| crystal | case | theory | remark | ¹¹⁵In quadrupolar coupling constant C_Q [MHz] |
|---|---|---|---|---|
| amorphous indium-zinc oxide (5:1 In:Zn) | In atom (bonded to 5 O; 2.48 Å from the defect) at an O vacancy holding one H (charge -1; as H on metal; the missing O was bonded to 4 In; nearest metals In at 1.7 Å, In at 2.4 Å, In at 2.4 Å, In at 2.8 Å and Zn at 3.4 Å) | LAK on r²SCAN geometries | such values missed their lab check, which had only other elements; a learned potential made the glass; metals trap two of the electrons, and in HSE06 such forms are almost never as stable as charge +1 | 172 |